Compound, Symmetry, System, Method, Remark, Result
pristine GaAs (110) facet, -, "F atom (bonded to As of the surface) of reacted F2 (split into F (on As) and F (on Ga)), coverage 0.74 per nm²", HSE06 ΔSCF on r²SCAN+rVV10 geometries, not checked against measurements; other products may be lower, F 1s BE shift (reference: F attached to F in F₂ vapor) -7.43 eV
an extra Be atom in organosilicate glass (SiCOH) with CH2 as a quarter of its bridges, -, "charge +1, Fermi level at mid-gap, mean over cells' lowest sites", HSE06 on r²SCAN geometries, not checked against measurements; the glass is a bond-switching model, solution energy with a gas-phase Be atom as reference -1.72 eV
pristine Si₀.₅Ge₀.₅(100) with buckled dimers in a p(2×2) arrangement, -, "reacted NF3 (split into FN (on Ge and Si), F (on Si) and F (on Ge)), coverage 0.82 per nm²", r²SCAN on r²SCAN+rVV10 geometries, one random arrangement of the alloy; other products may be lower, ΔE_vac relative to the adsorbate-free surface 0.59 eV
"initially bare Si(100), with buckled dimers (p(2×2)), after adding 13.5 F per nm²", -, "one impact of a neutral 25 eV Kr atom, incident along the normal, aimed at a point 0.1 Å from the highest Si atom, on a line that passes 1.30 Å from F 0.8 Å above the top and 1.50 Å from F 0.6 Å above the top, slab at 0 K, depths below the host's highest atom, negative above it", r²SCAN molecular dynamics, "one trajectory, not a mean", ΔPE at 337.8 fs 12.31 eV; ΔPE at 547.8 fs 9.63 eV
ordered Hf₀.₅Zr₀.₅O₂, Pc, "Vac_Hf center, net spin 1 μB at charge -3 and 0 μB at charge -4", HISS, one charge is never the lowest (negative U); the host also self-traps holes; such values missed their lab check, "vertical PL energy, valence band hole captured by the defect at q = -4 0.60 eV; vertical optical ionization energy, hole to the valence band, initial charge state -3 4.16 eV"
monoclinic InGaZnO₄, P2/m, "Oᵢ–Oᵢ complex, with its cations ordered, net spin 0 μB at charge +2 and 1 μB at charge +1, in a metastable form at charge +2", HISS, "a lower electronic state was found; one charge is never the lowest (negative U); the pair isn't bound at some charges; one vibration describes it poorly; such barriers missed their lab check, and real ones can be far lower", classical electron capture barrier at charge +2 from the configuration coordinate diagram 0.19 eV; classical hole capture barrier at charge +1 from the configuration coordinate diagram 0.60 eV
amorphous Al₂O₃/amorphous SiO₂ heterostructure, -, Al atom (bonded to 2 H at 1.75 to 1.87 Å and 4 O at 1.84 to 1.91 Å; bonded to the added H; 0.3 Å into the amorphous Al2O3 from the interface) at an O vacancy with added 2 H (charge 0; 1.3 Å into the amorphous Al2O3 from the interface) in a stack, HSE06, one small model of the interface, ground-state intrinsic atomic orbital (IAO) charge on the aluminum atom 1.17 e
gaseous Cu(acac)(CO), -, name: (acetylacetonato)(carbonyl)copper, G0W0@ωB97X-D3(BJ)//ωB97X-D3(BJ), not checked against measurements, "ionisation energy of occupied level 1, counted from the highest, degenerate levels grouped 8.4 eV; ionisation energy of occupied level 2, counted from the highest, degenerate levels grouped 8.5 eV; ionisation energy of occupied level 3, counted from the highest, degenerate levels grouped 9.6 eV; ionisation energy of occupied level 4, counted from the highest, degenerate levels grouped 10.1 eV; ionisation energy of occupied level 5, counted from the highest, degenerate levels grouped 10.2 eV; ionisation energy of occupied level 6, counted from the highest, degenerate levels grouped 10.4 eV"
bare (111) surface of cubic bixbyite In₂O₃, -, "etch step Cl2(g) → Cl (on 1 In and 1 O) + Cl (on 2 In), with the surface's In-O parted (Cl2 breaking its Cl-Cl bond), 1.78 nm² cell", HSE06-D3(BJ)//r²SCAN+rVV10, not checked against measurements, "adsorption energy of the pre-reaction complex (negative if exothermic) -0.54 eV; product energy relative to the separated reactants -1.41 eV; ΔE of the same dissociation, separated reactants to lowest-energy product found, bonding not necessarily as in the equation -2.03 eV"
OH-covered amorphous SiO₂ (4.1 nm⁻²), -, "etch step (*O)2SiF(OH) + HF(g) + HF(g) → (*O)2SiF2 + HF(g) + H2O(g) (HF replacing OH, with a second HF as the proton's relay), at a site where one Si atom starts bonded to F at 1.59, O at 1.59, O at 1.61, O at 1.63 Å, 1.45 nm² cell", ωB97M-V//r²SCAN+rVV10, "r2SCAN+rVV10 missed its lab check on barriers; one patch of a glass that a learned potential made; one site of one small amorphous model; the reference surface relaxed to a lower form; the surface is metastable, as it has a lower form", "Ea,rev (from an intermediate) 0.94 eV"
a shorted capacitor of wurtzite Zn0.67Mg0.33O (0001) between N-ended HfN(111) electrodes, -, "8 cation planes thick, ordered alloy with zigzag chains of the rarer cation, rock-salt HfN strained to fit the film, abrupt single-domain model", PBEsol with a finer k-mesh on r²SCAN+rVV10 geometries, "the same calculation in r2SCAN+rVV10 missed its lab check; an electrode reconstructed; a band edge is near the Fermi level in r2SCAN+rVV10, so carriers may spill into the film; includes any change in the interface's bonding", switching-induced shift of the electron injection barrier (P away from minus toward the electrode) 0.59 eV
tetragonal MoSi₂, I4/mmm, one S atom captured by the Mo monovacancy, PBEsol on rescaled r²SCAN geometries, not checked against measurements, log₁₀ cv for 50% S trapping at 100 °C (cv in vacancies per host atom) -65.1; log₁₀ cv for 50% S trapping at 400 °C (cv in vacancies per host atom) -36.3; log₁₀ cv for 50% S trapping at 800 °C (cv in vacancies per host atom) -23.0
near-interface Si_Ga in an a-SiO₂/a-InGaZnO₄ stack, -, "3.0 Å into the amorphous InGaZnO4 from interface 2, at a site bonded to 4 O", r2SCAN, one site in one model; shallow levels aren't counted, stable defect charge from VBM to CBM of amorphous InGaZnO₄ 1 e
near-interface Hf_Ga in an a-HfO₂/a-InGa₃Zn₂O₈ stack, -, "0.7 Å into the amorphous InGa3Zn2O8 from interface 2, at a site bonded to 4 O", HSE06, one site in one model, "net magnetic moment (spin only) in charge state +1 0.00 μ_B; minimum bond length at the Hf atom (Hf–O bond), charge state +1 1.981 Å; IAO-based partial atomic charge on Hf at total charge +1 1.58 e"
Ga_As near the Al₂O₃/cation-terminated In₀.₅Ga₀.₅As(001) interface, -, "4.7 Å into the In0.5Ga0.5As from interface 2, the lower cation-terminated (001) face of In0.5Ga0.5As against Al2O3, at a site bonded to 2 Ga + 2 In", HISS, one site in one model; not converged with the cell's size; the same calculation in HSE06 missed its lab check, (+1/0) charge transition level above the VBM of In₀.₅Ga₀.₅As 0.06 eV; (0/-1) charge transition level above the VBM of In₀.₅Ga₀.₅As 0.52 eV
wurtzite AlN with Zn on 8.33% of the cation sites and Hf on 8.33% of the cation sites, -, "(0001) film at -2% biaxial strain, one quasi-random Al40Zn4Hf4N48 cell, lowest unconstrained path found for polarization reversal in 48 formula units", HSE06 on r²SCAN+rVV10 geometries, -, computed band gap (at the transition state) 3.5 eV
W, Im-3m, "adsorbed atomic Cl on the (110) surface, unreconstructed, with the step along [1-11], on the vicinal (5 4 -1) surface with terraces 11.6 Å wide, one Cl per 8.2 Å of step, with Cl at the step, bonded to 2 W of the terrace and 1 W of the step's edge", PBEsol, -, z − z(unrelaxed step edge) 1.85 Å; lateral distance from the unrelaxed step edge (positive towards the lower terrace) -1.74 Å; shortest chlorine-tungsten distance 2.48 Å
H-terminated Ge(111) (one H per surface Ge atom), -, "etch step (*Ge)GeHF2 + HCl(g) → *GeH + GeHClF2(g) (HCl breaking the last Ge-Ge back bond), 1.25 nm² cell", r²SCAN+rVV10, -, "dipole change Δμ per cell along the outward surface normal (TS minus starting surface) -0.09 e Å; Hirshfeld (stockholder) charge of the reacting chlorine atom in the activated complex -0.20 e; Hirshfeld (stockholder) charge of the reacting hydrogen atom in the activated complex -0.01 e; change in outward dipole moment per cell after the reaction step and removal of any gaseous product, relative to the surface before the step 0.27 e Å"
trigonal Ni₂Al₃, P3̄m1, "vacancy-assisted silicon migration, on Ni's site, paired with a vacancy of Ni, rich limits set by the pure elements or spontaneous vacancies, ignoring other compounds", PBEsol on r²SCAN geometries, "the same calculation in r2SCAN missed its lab check; the whole cell distorts, so it may depend on the cell's size; an upper bound; diffusion in real samples may be far faster", "activation energy of diffusion with equilibrium vacancies, Ni-rich 4.59 eV; activation energy of diffusion with equilibrium vacancies, Al-rich 3.03 eV"
SiCl₄* → SiCl₃* + Cl* on Ni-precovered Ni/Si-terminated NiSi(111) (7.8 Ni/nm²), -, 1.16 nm² cell, harmonic transition-state theory on optB88-vdW//rev-vdW-DF2, "the same calculation in rev-vdW-DF2 missed its lab check on clean surfaces' barriers; DFT didn't follow the whole path; may be too fast, as any rise to the separated fragments isn't counted", log10 of the forward rate coefficient in s⁻¹ at 200 °C 11.0; log10 of the forward rate coefficient in s⁻¹ at 300 °C 11.2; log10 of the forward rate coefficient in s⁻¹ at 400 °C 11.4; reactive sticking coefficient at 300 °C (log10) 0.0
"aqueous conversion of [Ru(C2H5O7P2)(OH)(H2O)2] (octahedral, triplet, ligand bound by 1 alcohol O and 2 phosphoryl O, protonated at phosphoryl O ×2) to [Ru(C2H6O7P2)(OH)2(H2O)2] (octahedral, triplet, ligand bound by 2 phosphoryl O, protonated at alcohol O and phosphoryl O ×2)", -, "balanced by liquid water; ligand, in any protonation state: 1-hydroxyethane-1,1-diphosphonate", r²SCAN-D4/SMD//B3LYP-D4 with no outer waters, not checked against measurements, standard-state Gibbs free energy change (25 °C) 12.0 kJ/mol
oxygen vacancy in amorphous indium–germanium oxide (In:Ge atomic ratio 5:1), -, mean over sites, HSE06, a learned potential made the glass; not checked against measurements, "minimum activation energy for a single vacancy jump, charge state +2 0.64 eV"
reaction Ru(C2H5)Cp(CO)2* → Ru(C2H5)(CO)2* + (Cp)* on Ru(10-15) precovered with 4.1 C2H5 per nm², -, 1.69 nm² cell, r²SCAN+rVV10//rev-vdW-DF2, "the same calculation in rev-vdW-DF2 missed its lab check on clean surfaces' barriers; the barrier may be far too high, as the path may not begin at the reactant's lowest pose; the saddle has no imaginary mode on a rigid slab; DFT didn't follow the whole path", Ea from the adsorbed reactant 1.21 eV
tetragonal NbAl₃, I4/mmm, "Ga_Al center, the lowest of the inequivalent sites, rich limits set by the pure elements or spontaneous vacancies, ignoring other compounds", PBEsol on r²SCAN geometries, not checked against measurements, dissolution energy of Ga from bulk Ga (Nb-rich) -0.57 eV; dissolution energy of Ga from bulk Ga (Al-rich) -0.01 eV